Relaxed structures from a DFT study of SiH2(NEt2)2 adsorbed on hydroxylated β-Ga2O3(010), with 5.8 terminal OH and 5.8 bridging OH per nm²

They can include metastable forms and reference structures, such as a clean host or a free molecule. Learned potentials proposed many of the starting structures, and made any amorphous part.

A slab (C8Ga72H70N2O132Si), relaxed in r2SCAN+rVV10 with the first 96 atoms held:
285
Lattice="14.7104 0 0 -4.4115 14.0154 0 0 0 36" pbc="T T F"
H 5.008 3.412 5
H 8.441 8.084 5
H -2.836 12.756 5
H 7.893 0.431 5.139
H 9.498 3.09 5.079
H 11.326 5.103 5.139
H -1.779 7.761 5.079
H 0.048 9.774 5.139
H 1.654 12.433 5.079
H 12.635 1.206 5.336
H 1.358 5.877 5.336
H 4.791 10.549 5.336
O 10.323 3.502 5.364
O -0.954 8.173 5.364
O 2.478 12.845 5.364
O 8.291 1.228 5.535
O 11.724 5.899 5.535
O 0.447 10.571 5.535
O 13.489 1.048 5.75
O 2.212 5.719 5.75
O 5.645 10.391 5.75
O 5.102 3.71 5.909
O 8.535 8.382 5.909
O -2.743 13.053 5.909
H 9.914 0.889 6.333
H -1.364 5.561 6.333
H 2.069 10.233 6.333
H 1.033 0.65 6.401
H 2.525 4.18 6.381
H 4.466 5.321 6.401
H 5.958 8.852 6.381
H 7.899 9.993 6.401
H 9.391 13.524 6.381
H 6.854 3.917 6.567
H 10.287 8.589 6.567
H -0.99 13.261 6.567
Ga 7.335 1.66 7.008
Ga 10.814 2.934 6.998
Ga 10.768 6.331 7.008
Ga -0.463 7.606 6.998
Ga -0.509 11.003 7.008
Ga 2.97 12.278 6.998
O 10.57 1.066 7.053
O 0.916 1.293 7.136
O 2.615 3.455 7.065
O -0.707 5.738 7.053
O 4.349 5.965 7.136
O 6.048 8.127 7.065
O 2.726 10.41 7.053
O 7.782 10.637 7.136
O 9.481 12.798 7.065
O 5.57 1.182 7.155
Ga 13.85 2.091 7.242
O 7.525 3.516 7.152
O 12.559 3.455 7.205
O 9.003 5.854 7.155
Ga 2.572 6.763 7.242
O 1.282 8.126 7.205
O 10.958 8.188 7.152
O -2.274 10.526 7.155
Ga 6.005 11.435 7.242
O 4.715 12.798 7.205
O -0.319 12.86 7.152
Ga 4.351 2.613 7.259
Ga 7.784 7.285 7.259
Ga -3.493 11.957 7.259
Ga 8.394 4.597 8.533
Ga -2.884 9.269 8.533
Ga 0.549 13.941 8.533
Ga 9.758 0.061 8.556
Ga 1.77 0.637 8.643
O 8.154 1.129 8.585
O 3.483 1.302 8.596
O -0.02 3.383 8.602
O 9.978 3.512 8.553
Ga 1.696 4.046 8.585
Ga 13.19 4.732 8.556
Ga 5.202 5.309 8.643
O 11.587 5.801 8.585
O 6.916 5.973 8.596
O 3.413 8.055 8.602
O -1.3 8.184 8.553
Ga 5.129 8.718 8.585
Ga 1.913 9.404 8.556
Ga 8.636 9.98 8.643
O 0.309 10.472 8.585
O 10.349 10.645 8.596
O 6.846 12.727 8.602
O 2.133 12.855 8.553
Ga 8.562 13.39 8.585
O 13.198 1.173 8.746
O 1.921 5.845 8.746
O 5.354 10.517 8.746
O 4.974 3.508 8.767
O 8.407 8.18 8.767
O -2.871 12.852 8.767
O 10.548 1.049 10.039
O 7.614 3.645 10.048
O -0.727 5.718 10.039
O 11.048 8.317 10.047
O 2.705 10.39 10.038
O -0.233 12.988 10.045
O 5.619 1.151 10.131
Ga 7.351 1.837 10.066
Ga 10.793 2.864 10.073
O 12.536 3.528 10.137
O 9.055 5.823 10.132
Ga 10.787 6.509 10.069
Ga -0.484 7.533 10.071
O 1.26 8.198 10.136
O -2.224 10.494 10.134
Ga -0.493 11.178 10.067
Ga 2.948 12.205 10.072
O 4.69 12.873 10.137
O 0.94 1.198 10.187
Ga 14 2.177 10.21
Ga 4.151 2.494 10.219
O 2.505 3.478 10.156
O 4.374 5.869 10.188
Ga 2.724 6.849 10.211
Ga 7.585 7.166 10.22
O 5.939 8.149 10.156
O 7.804 10.542 10.185
Ga 6.155 11.523 10.21
Ga -3.694 11.837 10.22
O 9.37 12.821 10.156
Ga 9.806 0.147 11.563
O 8.157 1.14 11.568
O 0 3.465 11.646
O 10.001 3.548 11.592
Ga 8.358 4.549 11.562
Ga -1.47 4.816 11.564
O 11.595 5.811 11.57
O 3.434 8.137 11.648
O -1.273 8.218 11.59
Ga 11.789 9.216 11.567
Ga 1.964 9.486 11.562
O 0.317 10.482 11.567
O 6.86 12.813 11.647
O 2.154 12.891 11.589
Ga 0.508 13.888 11.558
Ga 1.709 0.532 11.732
O 3.446 1.216 11.66
O 13.271 1.276 11.743
O 4.881 3.393 11.742
Ga 1.743 4.132 11.712
Ga 5.15 5.205 11.731
O 1.996 5.948 11.744
O 6.884 5.889 11.66
O 8.315 8.067 11.742
Ga 5.178 8.804 11.713
Ga 8.578 9.878 11.728
O 5.42 10.622 11.742
O 10.313 10.562 11.658
O -2.969 12.738 11.743
Ga 8.607 13.475 11.711
O 10.586 1.168 13.021
O 7.555 3.516 13.003
O -0.676 5.83 13.019
O 10.992 8.192 13.002
O 2.75 10.511 13.015
O -0.292 12.852 12.997
Ga 7.323 1.714 13.085
Ga 10.815 2.971 13.137
Ga 10.769 6.389 13.093
Ga -0.46 7.633 13.131
Ga -0.52 11.047 13.087
Ga 2.962 12.314 13.135
O 5.611 1.036 13.168
Ga -0.675 2.288 13.226
O 12.531 3.638 13.157
O 9.053 5.713 13.174
Ga 2.76 6.955 13.229
O 1.256 8.308 13.157
O -2.232 10.38 13.175
O 7.787 10.566 13.239
Ga 6.181 11.63 13.227
O 4.677 12.984 13.16
O 0.93 1.22 13.253
Ga 4.122 2.412 13.257
O 2.536 3.499 13.264
O 4.367 5.887 13.251
Ga 7.567 7.092 13.266
O 5.972 8.171 13.265
Ga 10.986 11.753 13.26
O 9.397 12.846 13.267
Ga 9.923 0.266 14.528
Ga 8.188 4.399 14.515
Ga -1.342 4.938 14.533
Ga 11.621 9.066 14.54
Ga 2.094 9.607 14.523
Ga 0.333 13.738 14.51
O 3.524 1.149 14.637
O 8.155 1.065 14.611
O 5.004 3.487 14.643
O -0.058 3.567 14.588
O 11.605 5.727 14.613
O 6.962 5.822 14.634
O 3.377 8.239 14.585
O 0.326 10.397 14.609
O 10.377 10.493 14.629
O -2.851 12.831 14.644
O 6.798 12.915 14.581
O 13.204 1.29 14.732
O 9.92 3.553 14.679
O 1.937 5.953 14.741
O -1.357 8.202 14.667
O 8.427 8.163 14.662
O 5.364 10.623 14.743
O 2.066 12.898 14.677
Ga 1.757 0.669 14.818
Ga 1.688 4.083 14.807
Ga 5.199 5.343 14.816
Ga 5.124 8.752 14.807
Ga 8.614 10.018 14.803
Ga 8.541 13.437 14.8
H 5.671 3.075 15.223
H 9.198 7.796 15.157
H -2.135 12.428 15.176
H 8.037 1.723 15.337
H 11.462 6.384 15.339
H 0.188 11.059 15.329
H 10.01 2.824 15.361
H -1.262 7.482 15.356
H 2.157 12.167 15.356
H 13.842 1.478 15.459
H 2.591 6.133 15.458
H 6.028 10.803 15.455
O 10.819 7.925 15.811
O -0.425 12.615 15.829
O 7.442 3.303 15.87
O 10.283 1.301 16.028
O -0.971 5.968 16.037
O 2.474 10.649 16.017
O 0.818 1.094 16.302
O 4.238 5.773 16.285
H 3.372 10.543 16.346
O 7.661 10.484 16.269
H 11.14 1.14 16.433
O 2.183 3.521 16.443
H -0.097 5.822 16.41
O 5.612 8.19 16.446
H -2.063 10.075 16.404
O 8.994 12.912 16.461
H 8.04 11.309 16.625
H 1.206 1.904 16.68
H 3.011 3.933 16.721
H 4.631 6.574 16.675
H 10.82 8.336 16.703
H 6.458 8.571 16.714
H 9.835 13.299 16.736
H 7.6 3.566 16.781
H -0.428 12.879 16.754
H 0.091 10.095 17.362
H -3.581 11.694 17.502
H 8.695 8.126 17.667
Si -2.647 10.566 17.695
H 0.761 11.464 18.203
N 11.095 9.275 18.333
C 0.082 10.611 18.325
H -1.725 13.813 18.35
H -1.936 8.046 18.368
H 9.371 10.428 18.407
H 11.28 7.197 18.648
N -1.278 11.081 18.576
C 8.79 8.392 18.723
H -0.032 13.543 18.833
C 11.815 8.122 18.893
C 9.768 9.543 18.906
H 7.804 8.686 19.084
H 1.667 9.406 19.141
C -1.072 13.494 19.167
H 9.095 7.501 19.276
C 0.641 9.679 19.393
H 0.051 8.764 19.465
C -1.437 12.085 19.625
H 3.23 0.198 19.98
H 9.846 9.787 19.975
H -2.479 12.078 19.963
C 12.051 8.202 20.394
H 0.655 10.15 20.378
H -0.839 11.807 20.5
H -2.04 7.366 20.725
H -2.15 9.132 20.656
H 11.113 8.158 20.949

A slab (C8Ga72H70N2O132Si), relaxed in r2SCAN+rVV10 with the first 96 atoms held:
285
Lattice="14.7104 0 0 -4.4115 14.0154 0 0 0 36" pbc="T T F"
H 5.008 3.412 5
H 8.441 8.084 5
H -2.836 12.756 5
H 7.893 0.431 5.139
H 9.498 3.09 5.079
H 11.326 5.103 5.139
H -1.779 7.761 5.079
H 0.048 9.774 5.139
H 1.654 12.433 5.079
H 12.635 1.206 5.336
H 1.358 5.877 5.336
H 4.791 10.549 5.336
O 10.323 3.502 5.364
O -0.954 8.173 5.364
O 2.478 12.845 5.364
O 8.291 1.228 5.535
O 11.724 5.899 5.535
O 0.447 10.571 5.535
O 13.489 1.048 5.75
O 2.212 5.719 5.75
O 5.645 10.391 5.75
O 5.102 3.71 5.909
O 8.535 8.382 5.909
O -2.743 13.053 5.909
H 9.914 0.889 6.333
H -1.364 5.561 6.333
H 2.069 10.233 6.333
H 1.033 0.65 6.401
H 2.525 4.18 6.381
H 4.466 5.321 6.401
H 5.958 8.852 6.381
H 7.899 9.993 6.401
H 9.391 13.524 6.381
H 6.854 3.917 6.567
H 10.287 8.589 6.567
H -0.99 13.261 6.567
Ga 7.335 1.66 7.008
Ga 10.814 2.934 6.998
Ga 10.768 6.331 7.008
Ga -0.463 7.606 6.998
Ga -0.509 11.003 7.008
Ga 2.97 12.278 6.998
O 10.57 1.066 7.053
O 0.916 1.293 7.136
O 2.615 3.455 7.065
O -0.707 5.738 7.053
O 4.349 5.965 7.136
O 6.048 8.127 7.065
O 2.726 10.41 7.053
O 7.782 10.637 7.136
O 9.481 12.798 7.065
O 5.57 1.182 7.155
Ga 13.85 2.091 7.242
O 7.525 3.516 7.152
O 12.559 3.455 7.205
O 9.003 5.854 7.155
Ga 2.572 6.763 7.242
O 1.282 8.126 7.205
O 10.958 8.188 7.152
O -2.274 10.526 7.155
Ga 6.005 11.435 7.242
O 4.715 12.798 7.205
O -0.319 12.86 7.152
Ga 4.351 2.613 7.259
Ga 7.784 7.285 7.259
Ga -3.493 11.957 7.259
Ga 8.394 4.597 8.533
Ga -2.884 9.269 8.533
Ga 0.549 13.941 8.533
Ga 9.758 0.061 8.556
Ga 1.77 0.637 8.643
O 8.154 1.129 8.585
O 3.483 1.302 8.596
O -0.02 3.383 8.602
O 9.978 3.512 8.553
Ga 1.696 4.046 8.585
Ga 13.19 4.732 8.556
Ga 5.202 5.309 8.643
O 11.587 5.801 8.585
O 6.916 5.973 8.596
O 3.413 8.055 8.602
O -1.3 8.184 8.553
Ga 5.129 8.718 8.585
Ga 1.913 9.404 8.556
Ga 8.636 9.98 8.643
O 0.309 10.472 8.585
O 10.349 10.645 8.596
O 6.846 12.727 8.602
O 2.133 12.855 8.553
Ga 8.562 13.39 8.585
O 13.198 1.173 8.746
O 1.921 5.845 8.746
O 5.354 10.517 8.746
O 4.974 3.508 8.767
O 8.407 8.18 8.767
O -2.871 12.852 8.767
O 10.551 1.046 10.038
O 7.617 3.651 10.049
O -0.74 5.72 10.044
O 2.71 10.386 10.038
O -0.231 12.988 10.047
O 5.621 1.151 10.129
Ga 7.349 1.843 10.062
Ga 10.795 2.859 10.068
O 12.532 3.534 10.14
O 9.065 5.824 10.132
Ga 10.806 6.503 10.092
Ga -0.493 7.538 10.076
O 1.257 8.196 10.137
O 11.062 8.312 10.086
O -2.225 10.484 10.128
Ga -0.503 11.177 10.064
Ga 2.945 12.202 10.07
O 9.365 12.811 10.148
O 4.684 12.877 10.129
O 0.943 1.199 10.185
Ga 14.006 2.181 10.208
Ga 4.15 2.493 10.217
O 2.508 3.481 10.154
O 4.379 5.874 10.188
Ga 2.721 6.847 10.21
Ga 7.601 7.167 10.218
O 5.954 8.149 10.151
O 7.79 10.534 10.181
Ga 6.147 11.527 10.203
Ga -3.69 11.823 10.212
Ga 9.795 0.148 11.557
O 8.157 1.15 11.563
O -0.001 3.449 11.64
O 10.013 3.55 11.588
Ga 8.38 4.552 11.557
Ga -1.479 4.809 11.57
O 11.593 5.843 11.626
O 3.436 8.133 11.645
O -1.266 8.201 11.609
Ga 11.785 9.201 11.639
Ga 1.961 9.484 11.56
O 0.325 10.488 11.561
O 10.299 10.555 11.636
O 6.847 12.809 11.635
O 2.157 12.89 11.588
Ga 0.514 13.892 11.56
Ga 1.715 0.525 11.726
O 3.449 1.218 11.653
O 13.267 1.276 11.734
O 4.89 3.391 11.739
Ga 1.735 4.128 11.709
Ga 5.155 5.2 11.724
O 1.999 5.943 11.741
O 6.896 5.892 11.659
Ga 5.175 8.807 11.692
Ga 8.57 9.887 11.724
O 5.391 10.626 11.727
O -2.985 12.737 11.732
Ga 8.59 13.481 11.687
O 8.354 8.063 11.757
O 10.589 1.164 13.014
O 7.568 3.529 12.996
O -0.649 5.772 13.02
O 2.747 10.499 13.024
O -0.283 12.873 13.002
Ga 7.324 1.724 13.08
Ga 10.814 2.967 13.136
Ga -0.437 7.58 13.127
O -2.225 10.421 13.106
Ga -0.518 11.074 13.07
Ga 2.959 12.305 13.133
O 4.671 12.986 13.145
O 5.617 1.044 13.172
Ga -0.661 2.249 13.226
O 12.535 3.611 13.166
O 9.079 5.735 13.184
O 4.376 5.89 13.244
Ga 10.79 6.477 13.158
Ga 2.767 6.949 13.224
Ga 7.575 7.067 13.229
O 5.978 8.161 13.235
O 1.272 8.294 13.154
O 11.073 8.264 13.204
O 7.722 10.526 13.227
Ga 6.156 11.638 13.207
Ga 10.934 11.746 13.222
O 9.353 12.838 13.236
O 0.941 1.18 13.259
Ga 4.121 2.401 13.252
O 2.542 3.494 13.253
Ga 9.925 0.266 14.523
Ga 8.201 4.403 14.513
Ga -1.336 4.869 14.521
Ga 2.068 9.593 14.522
O 10.276 10.491 14.527
Ga 0.339 13.732 14.532
O 3.522 1.142 14.628
O 8.162 1.06 14.599
O -0.036 3.514 14.576
O 4.986 3.486 14.648
O 11.605 5.699 14.646
O 6.967 5.827 14.628
O 3.384 8.232 14.609
O 0.3 10.388 14.588
O -2.877 12.789 14.624
O 6.782 12.9 14.58
O 13.211 1.258 14.74
O 9.919 3.545 14.679
O 1.941 5.936 14.723
O -1.3 8.052 14.674
Ga -2.856 9.34 14.717
O 5.312 10.636 14.737
O 2.084 12.89 14.677
Ga 1.775 0.617 14.827
Ga 1.698 4.061 14.8
Ga 5.202 5.333 14.803
O 8.416 8.094 14.803
Ga 5.123 8.763 14.761
Ga 8.571 10.006 14.786
Ga 8.536 13.408 14.794
H 5.689 3.085 15.198
H 8.029 1.717 15.324
H 0.137 11.018 15.331
H 2.142 12.147 15.345
H -2.425 12.264 15.304
H 10.009 2.81 15.358
H 11.61 6.304 15.405
H -1.16 7.352 15.363
H 5.988 10.834 15.43
H 13.873 1.429 15.454
H 2.549 6.15 15.464
H 7.726 7.877 15.473
H 9.969 7.878 15.74
O 7.404 3.276 15.82
H -2.246 10.201 15.887
O -0.367 12.669 15.905
O 10.292 1.308 16.02
O 2.416 10.624 16.033
O -1.006 5.803 16.086
O 10.857 8.017 16.15
O 0.803 1.061 16.285
O 4.298 5.801 16.296
O 5.967 8.17 16.267
O 7.601 10.474 16.254
H 11.167 1.173 16.396
H 3.316 10.541 16.36
O 8.989 12.838 16.441
O 2.166 3.528 16.453
H -0.202 5.553 16.55
H 8.023 11.274 16.628
H 1.19 1.864 16.676
H 7.534 3.536 16.735
H 3.015 3.896 16.724
H 9.477 5.501 16.741
H 4.706 6.59 16.685
H 6.383 8.925 16.712
H 9.831 13.206 16.733
H -0.051 12.842 16.796
H -1.342 8.571 16.935
H 7.894 5.608 17.54
C 8.95 5.364 17.691
H 10.175 9.961 17.654
Si 10.662 8.567 17.762
H 0.309 10.038 17.933
H 9.045 4.311 17.974
C -1.256 8.559 18.017
H -1.306 10.711 18.208
H -0.585 7.73 18.262
H 7.981 9.189 18.345
N 9.403 7.677 18.479
C -0.639 9.882 18.456
H 7.316 7.595 18.638
N -2.58 8.289 18.579
H 10.639 6.035 18.834
C 9.57 6.257 18.76
C 8.138 8.267 18.911
H -0.436 9.909 19.528
H 9.134 6.021 19.737
C 12.101 8.19 20.042
H -1.892 6.145 20.103
H 11.073 7.978 20.342
H -0.639 7.342 20.441
C 8.091 8.575 20.403
H -2.346 9.151 20.504
C -1.693 7.102 20.589
H 7.11 8.963 20.684
H 8.841 9.325 20.661
H 8.281 7.685 21.006
H -1.856 6.987 21.662

A slab (C8Ga72H70N2O132Si), relaxed in r2SCAN+rVV10 with the first 96 atoms held:
285
Lattice="14.7104 0 0 -4.4115 14.0154 0 0 0 36" pbc="T T F"
H 5.008 3.412 5
H 8.441 8.084 5
H -2.836 12.756 5
H 7.893 0.431 5.139
H 9.498 3.09 5.079
H 11.326 5.103 5.139
H -1.779 7.761 5.079
H 0.048 9.774 5.139
H 1.654 12.433 5.079
H 12.635 1.206 5.336
H 1.358 5.877 5.336
H 4.791 10.549 5.336
O 10.323 3.502 5.364
O -0.954 8.173 5.364
O 2.478 12.845 5.364
O 8.291 1.228 5.535
O 11.724 5.899 5.535
O 0.447 10.571 5.535
O 13.489 1.048 5.75
O 2.212 5.719 5.75
O 5.645 10.391 5.75
O 5.102 3.71 5.909
O 8.535 8.382 5.909
O -2.743 13.053 5.909
H 9.914 0.889 6.333
H -1.364 5.561 6.333
H 2.069 10.233 6.333
H 1.033 0.65 6.401
H 2.525 4.18 6.381
H 4.466 5.321 6.401
H 5.958 8.852 6.381
H 7.899 9.993 6.401
H 9.391 13.524 6.381
H 6.854 3.917 6.567
H 10.287 8.589 6.567
H -0.99 13.261 6.567
Ga 7.335 1.66 7.008
Ga 10.814 2.934 6.998
Ga 10.768 6.331 7.008
Ga -0.463 7.606 6.998
Ga -0.509 11.003 7.008
Ga 2.97 12.278 6.998
O 10.57 1.066 7.053
O 0.916 1.293 7.136
O 2.615 3.455 7.065
O -0.707 5.738 7.053
O 4.349 5.965 7.136
O 6.048 8.127 7.065
O 2.726 10.41 7.053
O 7.782 10.637 7.136
O 9.481 12.798 7.065
O 5.57 1.182 7.155
Ga 13.85 2.091 7.242
O 7.525 3.516 7.152
O 12.559 3.455 7.205
O 9.003 5.854 7.155
Ga 2.572 6.763 7.242
O 1.282 8.126 7.205
O 10.958 8.188 7.152
O -2.274 10.526 7.155
Ga 6.005 11.435 7.242
O 4.715 12.798 7.205
O -0.319 12.86 7.152
Ga 4.351 2.613 7.259
Ga 7.784 7.285 7.259
Ga -3.493 11.957 7.259
Ga 8.394 4.597 8.533
Ga -2.884 9.269 8.533
Ga 0.549 13.941 8.533
Ga 9.758 0.061 8.556
Ga 1.77 0.637 8.643
O 8.154 1.129 8.585
O 3.483 1.302 8.596
O -0.02 3.383 8.602
O 9.978 3.512 8.553
Ga 1.696 4.046 8.585
Ga 13.19 4.732 8.556
Ga 5.202 5.309 8.643
O 11.587 5.801 8.585
O 6.916 5.973 8.596
O 3.413 8.055 8.602
O -1.3 8.184 8.553
Ga 5.129 8.718 8.585
Ga 1.913 9.404 8.556
Ga 8.636 9.98 8.643
O 0.309 10.472 8.585
O 10.349 10.645 8.596
O 6.846 12.727 8.602
O 2.133 12.855 8.553
Ga 8.562 13.39 8.585
O 13.198 1.173 8.746
O 1.921 5.845 8.746
O 5.354 10.517 8.746
O 4.974 3.508 8.767
O 8.407 8.18 8.767
O -2.871 12.852 8.767
O 10.553 1.042 10.037
O 7.617 3.65 10.05
O -0.742 5.718 10.046
O 2.712 10.384 10.037
O -0.23 12.988 10.047
O 5.623 1.151 10.13
Ga 7.349 1.842 10.063
Ga 10.799 2.853 10.057
O 12.533 3.53 10.144
O 9.063 5.825 10.132
Ga 10.806 6.505 10.091
Ga -0.49 7.536 10.072
O 1.257 8.196 10.13
O 11.063 8.314 10.087
O -2.226 10.485 10.125
Ga -0.504 11.177 10.063
Ga 2.945 12.2 10.069
O 9.366 12.812 10.149
O 4.685 12.876 10.128
O 0.945 1.2 10.188
Ga 14.008 2.179 10.214
Ga 4.152 2.493 10.218
O 2.509 3.48 10.155
O 4.377 5.871 10.189
Ga 2.72 6.848 10.209
Ga 7.599 7.17 10.216
O 5.95 8.149 10.151
O 7.792 10.534 10.183
Ga 6.151 11.525 10.204
Ga -3.69 11.821 10.215
Ga 9.793 0.137 11.553
O 8.161 1.149 11.564
O -0.002 3.452 11.645
O 10.013 3.55 11.572
Ga 8.38 4.557 11.553
Ga -1.484 4.811 11.571
O 11.583 5.839 11.626
O 3.431 8.13 11.636
O -1.26 8.206 11.599
Ga 11.792 9.203 11.644
Ga 1.957 9.483 11.559
O 0.328 10.497 11.56
O 10.299 10.551 11.639
O 6.853 12.809 11.641
O 2.163 12.89 11.589
Ga 0.518 13.888 11.56
Ga 1.718 0.52 11.728
O 3.453 1.217 11.654
O 13.272 1.274 11.743
O 4.897 3.388 11.742
Ga 1.736 4.125 11.709
Ga 5.149 5.201 11.729
O 1.99 5.942 11.74
O 6.891 5.889 11.662
Ga 5.163 8.816 11.686
Ga 8.567 9.889 11.731
O 5.396 10.632 11.728
O -2.985 12.734 11.736
Ga 8.598 13.476 11.695
O 8.35 8.063 11.751
O 10.585 1.166 13.005
O 7.596 3.515 13.002
O -0.685 5.789 13.027
O 2.756 10.496 13.021
O -0.279 12.878 13.005
Ga 7.331 1.712 13.086
Ga 10.828 2.957 13.095
Ga -0.436 7.596 13.12
O 1.271 8.3 13.136
O -2.223 10.421 13.102
Ga -0.523 11.079 13.068
Ga 2.969 12.299 13.132
O 4.677 12.994 13.149
O 5.625 1.04 13.175
Ga -0.653 2.243 13.238
Ga 4.123 2.395 13.249
O 12.541 3.603 13.18
O 9.072 5.725 13.185
Ga 10.772 6.497 13.153
Ga 2.761 6.951 13.219
Ga 7.548 7.082 13.223
O 5.944 8.158 13.226
O 11.111 8.26 13.206
O 7.739 10.529 13.242
Ga 6.17 11.634 13.217
Ga 10.938 11.726 13.233
O 9.362 12.832 13.244
O 0.951 1.179 13.264
O 2.547 3.492 13.252
O 4.362 5.875 13.252
Ga 9.935 0.277 14.52
Ga 8.186 4.422 14.502
Ga -1.322 4.885 14.53
Ga 2.067 9.596 14.52
O 10.29 10.468 14.546
Ga 0.351 13.728 14.536
O 3.534 1.144 14.631
O 8.179 1.084 14.619
O -0.029 3.523 14.573
O 5.012 3.484 14.639
O 6.948 5.831 14.626
O 3.367 8.226 14.6
O 0.31 10.398 14.578
O -2.874 12.781 14.631
O 6.784 12.914 14.594
O 9.992 3.606 14.686
O 11.544 5.689 14.683
O 1.917 5.939 14.714
O -1.266 8.059 14.679
O 8.381 8.078 14.713
O 5.317 10.638 14.727
O 2.1 12.894 14.677
Ga 1.789 0.608 14.83
O 13.233 1.242 14.762
Ga 1.707 4.06 14.801
Ga 5.189 5.338 14.819
Ga 5.106 8.765 14.762
Ga -2.844 9.328 14.764
Ga 8.591 9.952 14.799
Ga 8.55 13.386 14.809
H 10.953 4.928 14.903
H 8.062 1.765 15.326
H 10.087 2.818 15.342
H 5.609 3.048 15.267
H 0.138 11.012 15.331
H -2.432 12.245 15.31
H 2.161 12.152 15.347
H -1.157 7.353 15.364
H 5.992 10.816 15.428
H 13.913 1.402 15.465
H 2.519 6.162 15.457
H 7.843 7.778 15.467
O 7.504 3.328 15.874
H 11.358 7.021 15.862
H -2.196 10.259 15.863
O -0.353 12.679 15.913
O 10.354 1.405 15.961
O 2.417 10.623 16.031
O -1.024 5.788 16.108
O 11.161 7.938 16.157
O 0.816 1.071 16.281
H 11.259 1.309 16.273
O 4.265 5.787 16.302
O 5.823 8.187 16.324
O 7.592 10.408 16.254
H 3.296 10.502 16.4
O 8.998 12.793 16.446
O 2.183 3.539 16.455
H -0.195 5.554 16.538
H 1.208 1.87 16.675
H 2.998 3.968 16.744
H 4.66 6.581 16.695
H 6.353 8.905 16.705
H 8.012 11.191 16.658
H 9.852 13.133 16.736
H 7.82 3.522 16.76
H -0.025 12.843 16.801
H -1.219 8.5 17.067
H 10.001 4.599 17.218
H 7.928 6.471 17.441
H 8.135 8.186 17.748
H 10.03 9.49 17.674
Si 10.794 8.224 17.774
H 0.282 10.164 17.992
C -1.165 8.58 18.149
C 8.295 7.196 18.185
H -1.385 10.73 18.183
H 8.627 4.452 18.341
C 9.714 4.556 18.273
N 9.73 7.05 18.403
H -0.436 7.829 18.477
C -0.665 9.975 18.505
H 10.159 3.659 18.707
N -2.482 8.247 18.692
C 10.183 5.806 19.008
H 11.275 5.825 19.021
H 6.408 7.261 19.213
C 7.457 7.079 19.45
H -0.493 10.093 19.577
H 7.529 6.087 19.899
H 9.857 5.747 20.056
C -2.595 8.328 20.15
H 7.778 7.812 20.193
H 11.094 8.047 20.421
H -1.7 6.393 20.548
H -2.461 9.364 20.492
H -0.58 7.745 20.735
C -1.613 7.427 20.886
H -1.812 7.457 21.959
